DFT results

Experiment gives RuO2 (P42/mnm) a work function of 4.9 eV. The (100) surface of RuO2 [P42/mnm] (6.7 Å film) was studied in r2SCAN meta-GGA, where its work function equals 5.8 eV.
Within r2SCAN meta-GGA, the C3Mo2W (010) surface [Cm, #8] (thickness t = 7.2 Å) is found to have a work function of 4.4 eV.